Formula, Symmetry, Case, Method, "Proportion of lattice thermal conductivity due to interband phonon tunnelling at 300 K (Boltzmann transport, HSE06, modified mass for one element) [%]", "Γ_4ph/Γ_total of heat-carrying modes (300 K, BTE, HSE06, modified mass for one element) [%]", "Phonon mean free path at 50% cumulative lattice thermal conductivity at 300 K (BTE, HSE06, one element's mass changed) [nm]", HSE06 phonon BTE thermal conductivity in the a direction at 300 K with a modified mass for one atomic species [W m⁻¹ K⁻¹], "b-axis lattice thermal conductivity κ_lat at 300 K with mass substitution on one element (HSE06, phonon BTE) [W m⁻¹ K⁻¹]", HSE06 phonon thermal conductivity in the c direction at 300 K from the Boltzmann transport equation with the mass of one atomic species changed [W m⁻¹ K⁻¹]
AgGaSe₄Zn₂, "I4̄2m, tetragonal", "temperature: 300, mass of: Ag, mass: 65.4", "Boltzmann equation in the hybrid HSE06, with Ag's mass set to 65.4", 2.82, 19.3, 94.2, 4.72, 4.72, 4.68
HgO₆Ta₂, "Pbcn, orthorhombic", "temperature: 300, mass of: Hg, mass: 65.4", "Boltzmann equation in the hybrid HSE06, with Hg's mass set to 65.4", 24.05, 9.4, 17.9, 3.12, 2.39, 3.41